Computed values

[HSE06 ΔSCF on r2SCAN+rVV10 geometries] bare Ge(100), with buckled dimers (p(2×2)), surface Ge atom (bonded to 3 Ge, and to O of the adsorbate; 0.6 Å below the adsorbate-free surface's top heavy atom) beside intact adsorbed Si(OEt)4, coverage 0.78 per nm² (remark: its lab check passed, but had no case like this; a 3p hole stands in for the 3d one): binding energy Eb of the germanium 3d5/2 level with respect to the vacuum level of the surface without adsorbates (calibrated to one measured line) = 34.40 eV, EB(Ge 3d5/2) − EB(substrate Ge 3d5/2) = 0.58 eV